compound	system	functional	remark	result
surface reaction SiCl3N(C(CH3)(NCH3))(CH3)(ads) → Me-amd(ads) + SiCl3(ads) on δ-Ni2Si(100) (Ni termination, b < a < c)	Me-amd: N,N'-dimethylacetamidinate	harmonic transition-state theory on r2SCAN+rVV10//rev-vdW-DF2	the same calculation in rev-vdW-DF2 missed its lab check on barriers; DFT didn't follow the whole path; further bonds break past the saddle	log10 of the backward rate constant in s⁻¹ (300 °C, per site at unit coverages) -1.5; log10 of the reaction probability per collision from the gas (300 °C) 0.0
CNH(ads) → CN(ads) + H(ads) on Si-terminated NiSi2(111)	-	harmonic transition-state theory on rev-vdW-DF2	this method missed its lab check on barriers	log10 of the forward rate constant in s⁻¹ (200 °C) 8.3; log10 of the forward rate constant in s⁻¹ (300 °C) 9.3; log10 of the forward rate constant in s⁻¹ (400 °C) 10.0; log10 of the backward rate constant in s⁻¹ (300 °C, per site at unit coverages) 4.2
clean TiN(100)	reaction MoOCl4 → MoOCl3* + Cl*, surface cell area 1.16 nm²	r2SCAN+rVV10	this method missed its lab check on barriers; other bonds change too	transition-state energy (relative to the separated reactants) -5.46 eV
a-InGaO (In:Ga = 1:5)	O atom (neighbours Ga at 1.91 Å (which has 5 O), In at 2.12 Å (6 O), In at 2.13 Å (5 O); 2.78 Å from the defect) at an O vacancy (charge 0; the missing O was bonded to 1 In and 2 Ga; nearest metals In at 1.5 Å, Ga at 1.8 Å, Ga at 2.5 Å, Ga at 3.4 Å and Ga at 3.7 Å)	HSE06 on r2SCAN geometries	such values missed their lab check; a learned potential made the glass	quadrupole coupling C_Q of ¹⁷O 3.28 MHz; field-gradient asymmetry η 0.78